Compound & Space group & Functional & Average Ni Bader charge [e] & Average Pd Bader charge [e] & Average Au Bader charge [e] \\
\hline
rhombohedral Au6Pd12Ni & R-3 & r²SCAN & 0.49 & 0.01 & -0.10 \\